Simulation summary

r²SCAN on HSE06 geometries gives a Cl_O-Ge_Al pair in α-Al2O3 (R-3c, #167) (charge -1, spin 1/2, about C1 symmetry, nucleus: O with 3 Al at 1.78 to 1.88 Å, 2.84 Å from the atom with the most spin) a quadrupolar coupling constant χ of oxygen-17 of 3.36 MHz and a Voronoi spin population of the atom of 0.039 electrons.